Fe4Pd3Pt in Pmma, No. 51, neutral platinum on the palladium site (Pt_Pd) (site 3 of 3), 32-atom supercell, referenced to the pure elements by PET-OMat-S (machine-learned potential) -> defect formation energy -0.3 eV
Au2Cu3Pt2 in P-1, No. 2, neutral platinum on the gold site (Pt_Au), 28-atom supercell, referenced to the pure elements by PET-OMAD-S (machine-learned potential) -> defect formation energy -0.1 eV
Al5NP4 in I-4, No. 82, neutral nitrogen on the phosphorus site (N_P), 30-atom supercell, referenced to the pure elements by DFT-PBEsol -> defect formation energy -0.5 eV
Cs2ZrCl6 in Fm-3m, neutral Zr interstitial, 36-atom cell, from the pure elements by MACE-MPA-0 (machine-learned potential) -> defect formation energy 2.6 eV
AlGa6Sb7 in P1, No. 1, neutral gallium on the antimony site (Ga_Sb) (site 2 of 7), 28-atom supercell, referenced to the pure elements by DFT (r2SCAN) -> defect formation energy 1.5 eV
Cu2ScZn10 in P-1, No. 2, neutral boron interstitial (B_i), 26-atom supercell, referenced to the pure elements by DFT-PBEsol -> defect formation energy 1.5 eV
LiMoS2 in P-1, No. 2, neutral molybdenum on the lithium site (Mo_Li) (site 1 of 2), 32-atom supercell, referenced to the pure elements by MACE-MPA-0 (machine-learned potential) -> defect formation energy 2.9 eV
Br3FrMn in P6_3/mmc, No. 194, neutral vacancy on the bromine sublattice (V_Br), 30-atom supercell, referenced to the pure elements by hybrid DFT (HSE06) (remark: not the ground state; doubtful: it includes the strain energy of another functional's geometry) -> defect formation energy 3.9 eV
ordered In0.875Ga0.125P in Fmm2, No. 42, neutral phosphorus on the indium site (P_In) (site 1 of 3), 32-atom supercell, referenced to the pure elements by r2SCAN+D3(BJ)-ATM -> defect formation energy 2.8 eV
Ge4Ni7Y3 in C2/m, No. 12, neutral nickel on the germanium site (Ni_Ge) (6-fold site), 28-atom supercell, referenced to the pure elements by MACE-MPA-0 (machine-learned potential) -> defect formation energy 1.3 eV
tristrontium dibismuthide in R-3c, No. 167, neutral vacancy on the bismuth sublattice (V_Bi), 30-site supercell, μ_Bi at the Bi-rich limit by r2SCAN+rVV10 (remark: doubtful: it includes the strain energy of another functional's geometry) -> defect formation energy 3.5 eV
Ge5Sn in P-3m1, No. 164, neutral vacancy on the tin sublattice (V_Sn), 36-site supercell, μ_Ge at the Ge-rich limit by DFT (LDA) (remark: doubtful: it includes the strain energy of another functional's geometry) -> defect formation energy 1.1 eV
AgCu5Pd2 in I4/mmm, No. 139, neutral vacancy on the silver sublattice (V_Ag), 32-atom supercell, referenced to the pure elements by DFT (r2SCAN) -> defect formation energy 1.0 eV
FePtNi2 in P4/mmm, neutral Fe vacancy, 32-atom cell, from the pure elements by DFT (r2SCAN) -> defect formation energy 1.7 eV
Cu2O4S2Sb2Y in I4/mmm, No. 139, neutral antimony on the copper site (Sb_Cu), 44-atom supercell, referenced to the pure elements by rVV10 -> defect formation energy 1.2 eV
AsGa4N3 in Pm, No. 6, neutral gallium on the arsenic site (Ga_As), 32-atom supercell, referenced to the pure elements by rev-vdW-DF2 (remark: doubtful: it includes the strain energy of another functional's geometry) -> defect formation energy 0.4 eV
SrBi2ZrO6 in R3, neutral Bi-on-Sr antisite, 40-atom cell, from the pure elements by rev-vdW-DF2 (remark: doubtful: it includes the strain energy of another functional's geometry) -> defect formation energy 5.4 eV
Mo5Nb7 in Cmmm, No. 65, neutral vacancy on the molybdenum sublattice (V_Mo) (next to 8 Nb), 24-site supercell, μ_Mo at the Mo-rich limit by DFT (r2SCAN) -> defect formation energy 3.1 eV
Ni2Cu5Al in Pbam, neutral Ni vacancy, 32-atom cell, from the pure elements by DFT-PBEsol -> defect formation energy 1.5 eV
LaIrAl6 in P4/mmm, neutral Ir-on-La antisite, 32-atom cell, from the pure elements by OFR2 (remark: doubtful: it includes the strain energy of another functional's geometry) -> defect formation energy 4.7 eV
AuSiY in P6_3mc, No. 186, neutral vacancy on the yttrium sublattice (V_Y), 24-atom supercell, referenced to the pure elements by r2SCAN+D3(BJ) -> defect formation energy 4.5 eV
trivanadium heptaoxide in Pmmn, No. 59, neutral vacancy on the vanadium sublattice (v_V) (8-fold site), 40-site supercell, μ_O at the O-rich limit by DFT (LDA) (remark: doubtful: it includes the strain energy of another functional's geometry) -> defect formation energy -0.3 eV
ordered Hf0.5Ti0.5Cr2 in F-43m, No. 216, neutral chromium on the hafnium site (Cr_Hf), 24-atom supercell, referenced to the pure elements by SCAN+rVV10 (remark: doubtful: it includes the strain energy of another functional's geometry) -> defect formation energy 1.9 eV
NiO4Zn2 in Imma, No. 74, neutral vacancy on the oxygen sublattice (V_O) (next to 2 Ni and 2 Zn), 28-atom supercell, referenced to the pure elements by hybrid DFT (HSE06) (remark: doubtful: it includes the strain energy of another functional's geometry) -> defect formation energy 0.3 eV